First-principles data

When the (110) surface of Ga2Al3N5 in I4/mmm (8.2 Å film) is calculated with optPBE-vdW, the conduction band minimum below the vacuum level is 3.4 eV.

When a Pd8 Sb1 Se2(100) slab in C2/m (20.9-Å-thick slab) is calculated with PET-MAD-S 1.6 (machine-learned potential), the surface energy is 0.7 J m-2.

When a neutral Cd monovacancy (V_Cd) (site 3 of 3) in ordered Cd0.75Zn0.25Te in Pm (32-atom host supercell) is calculated with N12 (remark: doubtful: the moment doesn't fit the electron count, so bands are partly filled on this k-mesh), the total spin magnetic moment of the cell is 0.750 Bohr magnetons and the largest local magnetic moment (spin contribution) is 0.079 Bohr magnetons.

When a Nb substitutional on Sn (Nb_Sn) (site 1 of 3) in Hf1 O8 Sn3 in Cm (1 in every 9 substituted) is calculated with r2SCAN meta-GGA, the lattice constant a is 15.22 Å, the unit-cell edge length b is 3.209 Å, the unit cell dimension c is 10.69 Å, the mean dopant-site bond length (CN = 6) is 2.038 Å and the relative change in volume per atom is 0.728 %.